* SnSi3CGe3 [Cm], +1.5% uniaxial strain along [010]: PBE first-shell Sn bond distance (max.) 2.260 Å, average lateral strain -0.295 %
* AgCuAu<sub>2</sub>Sn<sub>2</sub> intermetallic [Cmcm], (001) plane strained biaxially by +1.2%: PBE first-shell Sn bond distance (max.) 3.177 Å, ε<sub>⊥</sub> (normal to the (001) plane) -1.403 %
* Sn2OH2 [C2/m], -0.75% biaxial strain in the (010) plane: rev-vdW-DF2 first-shell Sn bond distance (max.) 2.179 Å, ε<sub>⊥</sub> (normal to the (010) plane) 0.184 %
* SnHgSe2 [Cm], +0.5% biaxial strain in the (001) plane: PBE+D3(BJ) first-shell Sn bond distance (max.) 2.747 Å, ε<sub>⊥</sub> (normal to the (001) plane) -1.178 %
* Co3Ni3Sn4TeS3 [Cm], -2.4% uniaxial strain along [010]: PBEsol first-shell Sn bond distance (max.) 3.308 Å, average lateral strain 0.703 %
* ordered SnS<sub>1.5</sub>Se<sub>0.5</sub> [Ima2], (001) plane strained biaxially by +1%: PBEsol first-shell Sn bond distance (max.) 2.703 Å, ε<sub>⊥</sub> (normal to the (001) plane) -0.456 %
* Ag11CuSn4 [Pmm2], -2.4% biaxial strain in the (001) plane: PBE first-shell Sn bond distance (max.) 3.141 Å, ε<sub>⊥</sub> (normal to the (001) plane) 2.942 %
* SnWO5 [Pmn21]: r2SCAN first-shell Sn bond distance (max.) 2.082 Å
* cadmium tin oxide (CdSnO<sub>3</sub>) [C2/m], (001) plane strained biaxially by -2%: r2SCAN first-shell Sn bond distance (max.) 2.111 Å, ε<sub>⊥</sub> (normal to the (001) plane) 1.109 %
* Pd<sub>3</sub>Sn intermetallic [Pmmn]: PBEsol first-shell Sn bond distance (max.) 2.901 Å
* Cu2ZnSnSSe3 [Cm], +2% biaxial strain in the (001) plane: PBEsol first-shell Sn bond distance (max.) 2.595 Å, ε<sub>⊥</sub> (normal to the (001) plane) -2.586 %
* lead hafnium tin oxide (Pb<sub>2</sub>HfSnO<sub>6</sub>) [Pmm2]: PBEsol first-shell Sn bond distance (max.) 2.139 Å
* Si<sub>3</sub>GeSn<sub>2</sub> [Imm2]: r2SCAN first-shell Sn bond distance (max.) 2.748 Å
* SnSi3O8 [C2/m], at 3 GPa: PBEsol first-shell Sn bond distance (max.) 2.029 Å, volume change -1.119 %
* CaPtCdSn intermetallic [Amm2], (010) plane strained biaxially by -3%: PBEsol first-shell Sn bond distance (max.) 3.469 Å, ε<sub>⊥</sub> (normal to the (010) plane) 2.668 %
* hafnium tin oxide (HfSnO<sub>4</sub>) [Cmmm], under uniaxial strain of +1% in the [100] direction: PBE first-shell Sn bond distance (max.) 2.120 Å, average lateral strain -0.140 %